Cu2Si (space group #8); DFT (r2SCAN); E_form: 0.06 eV atom⁻¹
Zr4TiFe5 (space group P4/mmm); DFT (r2SCAN); E_form: -0.04 eV atom⁻¹
TlPu2I6 (space group P-31m); r2SCAN+rVV10; E_form: -1.27 eV atom⁻¹
KFeTiS3 (space group #63); DFT (r2SCAN); E_form: -1.31 eV atom⁻¹
Fr2TaOCl5 (space group #107); r2SCAN+rVV10; E_form: -2.22 eV atom⁻¹
Sr2Pd3GeSb4 (space group #115); DFT (r2SCAN); E_form: -0.67 eV atom⁻¹
RbCdVBr6 (space group #5); r2SCAN+U+rVV10; E_form: -1.23 eV atom⁻¹
W2MoCoB3 (space group #63); DFT (r2SCAN); E_form: -0.45 eV atom⁻¹